First-principles data

1. Mg3Zr5 (Amm2): DFT (r2SCAN) cell volume per atom 23 Å³/atom